Simulation summary

* H2Sb2ZrO6 in #164: MACE-MPA-0+D3(BJ) (machine-learned potential) lowest optical phonon frequency at Γ (imaginary shown as negative) -88.27 cm-1
* AlB2-type hafnium diboride: PBE lowest optical phonon frequency at Γ (imaginary shown as negative) 436.9 cm-1
* HfNiSi in F-43m, +1.5% uniaxial strain along [001]: optB86b-vdW lowest optical phonon frequency at Γ (imaginary shown as negative) 235.5 cm-1
* In4Te2SeS in P3m1, -3% biaxial strain in the (0001) plane: PET-OMat-S+D3(BJ) (machine-learned potential) lowest optical phonon frequency at Γ (imaginary shown as negative) 16.74 cm-1